First-principles data

D03 Fe3Ga, substitutional chromium on the iron site (Cr_Fe) (next to 8 Fe), substituted fraction x = 1/24 / r2SCAN+rVV10 / density of electronic states g(E) within roughly 0.4 eV on either side of the Fermi level 0.769 states/eV per atom / spin polarization near the Fermi level -48.26 % / total spin magnetic moment of the cell 57.97 μ_B / largest local magnetic moment (spin contribution) 2.751 μ_B
ordered Ga0.5Al0.5P0.25Sb0.75 (Cm) / GGA-PBEsol / density of electronic states g(E) within roughly 0.4 eV on either side of the Fermi level 0.067 states/eV per atom
Nb2WSe2Te4 (P3m1), neutral niobium vacancy (V_Nb) (site 1 of 2), 36 atoms per supercell / rVV10 / density of electronic states g(E) within roughly 0.4 eV on either side of the Fermi level 0.530 states/eV per atom
Lu5Ge3O (P63/mcm), neutral O vacancy, 36-atom cell / HSE / density of electronic states g(E) within roughly 0.4 eV on either side of the Fermi level 0.290 states/eV per atom